DFT results

tetragonal K<sub>2</sub>TaWO<sub>6</sub> (I4/mmm, tetragonal) / r2SCAN meta-GGA / shear modulus of elasticity: 135 GPa / E: 334 GPa
orthorhombic TaWC (P2<sub>1</sub>2<sub>1</sub>2, orthorhombic), nonmagnetic calculation / r2SCAN meta-GGA / shear modulus of elasticity: 170 GPa / E: 434 GPa
orthorhombic WCoSi (Pnma, orthorhombic) / r2SCAN meta-GGA / shear modulus of elasticity: 135 GPa / E: 348 GPa
V2BAs (R-3m) / DFT (PBE) / shear modulus of elasticity: 63 GPa / E: 169 GPa
Zr6CuBi2 (P-62m) / r2SCAN meta-GGA / shear modulus of elasticity: 60 GPa / E: 153 GPa
cubic GdPt<sub>4</sub>In (F-43m, cubic) / r2SCAN meta-GGA / shear modulus of elasticity: 59 GPa / E: 159 GPa
cubic Ce<sub>3</sub>PbB (Pm-3m, cubic) / r2SCAN meta-GGA / shear modulus of elasticity: 34.1 GPa / E: 71 GPa
tetragonal Ni<sub>2</sub>OsIr<sub>3</sub> (P4/mmm, tetragonal) / r2SCAN meta-GGA / shear modulus of elasticity: 175 GPa / E: 441 GPa
TbAuGe (P63mc) / r2SCAN meta-GGA / shear modulus of elasticity: 50 GPa / E: 129 GPa
ReCoOs (Ama2), no spin / r2SCAN meta-GGA / shear modulus of elasticity: 187 GPa / E: 481 GPa
Ti2ZnB2 (P4/mbm) / r2SCAN meta-GGA / shear modulus of elasticity: 130 GPa / E: 317 GPa
TiClF3 (C2/m) / r2SCAN+rVV10 / shear modulus of elasticity: 14 GPa / E: 36 GPa